{"formula": "ordered LaSe0.75S0.25", "sg": "Pm-3m", "case": "on the lattice of Lu4Se3S", "xc": "rev-vdW-DF2", "N(E) within ~0.2 eV of EF [states/eV per atom]": 0.374}
{"formula": "ordered Cd0.5Zn0.5SnO3", "sg": "R3", "case": "+2.25% uniaxial strain along [0001]", "xc": "GGA-PBEsol", "electron effective mass m* [mₑ]": 0.18}